Calculated properties

Calculations on MoReTe4 [P-6m2] (at 1 GPa) with rev-vdW-DF2 yield a lattice constant a of 3.563 Å, a lattice constant c of 13.54 Å, a density of 8.839 g/cm³, a mean distance to the nearest neighbour of 2.714 Å, a shortest distance from Te to its first shell of neighbours of 2.693 Å and a longest distance from Te to its first shell of neighbours of 2.734 Å. Calculations on TaCoNi8Al2 [P4/mmm] with DFT-PBE yield a lattice constant a of 3.586 Å and a lattice constant c of 10.79 Å. With DFT-PBEsol, we obtain for Y3Sc2InN6 [P2/m] (-0.75% uniaxial strain along [100]) a lattice constant a of 5.702 Å, a lattice constant b of 3.339 Å, a lattice constant c of 8.164 Å, a density of 5.934 g/cm³, a mean distance to the nearest neighbour of 2.316 Å and a shortest distance from Sc to its first shell of neighbours of 2.288 Å. Calculations on InGaNAs [P3m1] with DFT-PBEsol yield a lattice constant a of 3.751 Å, a lattice constant c of 6.189 Å, a density of 6.022 g/cm³, a mean distance to the nearest neighbour of 2.131 Å, a shortest distance from N to its first shell of neighbours of 1.945 Å and a longest distance from N to its first shell of neighbours of 1.945 Å. With DFT-PBE, we obtain for WCrGe2Si2 [Amm2] (+1% biaxial strain in the (001) plane) a lattice constant a of 4.616 Å, a lattice constant b of 4.619 Å, a lattice constant c of 7.926 Å, a density of 8.592 g/cm³, a mean distance to the nearest neighbour of 2.590 Å and a shortest distance from W to its first shell of neighbours of 2.623 Å. Experimentally, LaFeO3 (perovskite, Pnma) has a density of 6.631 g/cm³ (from unit-cell volume). Calculations on rhombohedral lanthanum ferrite [R-3c] (spins ferromagnetic) with DFT-PBE yield a lattice constant a of 5.567 Å, a lattice constant c of 13.34 Å, a density of 6.756 g/cm³ and a mean distance to the nearest neighbour of 2.076 Å. With DFT-PBEsol, we obtain for ScLuAl2O6 [P-3m1] (at 5 GPa) a lattice constant a of 3.261 Å, a lattice constant c of 11.36 Å, a density of 5.870 g/cm³ and a mean distance to the nearest neighbour of 1.903 Å. Calculations on NiCuIn [P3m1] (at 5 GPa) with DFT-PBEsol yield a lattice constant a of 4.225 Å, a lattice constant c of 10.45 Å, a density of 9.742 g/cm³, a mean distance to the nearest neighbour of 2.533 Å, a shortest distance from Cu to its first shell of neighbours of 2.556 Å and a longest distance from Cu to its first shell of neighbours of 3.048 Å.